First-principles data

monoclinic C5MoSi3W [Cm, #8]
functional: DFT (LDA)
calculated band gap: 0.00 eV